compound & space group & theory & resistivity × MFP, worst axis [×10⁻¹⁶ Ω m²] \\
\hline
magnesium aluminum germanide (Mg$_{3}$Al$_{4}$Ge$_{2}$) & P-62m & DFT (r2SCAN) & 16.5 \\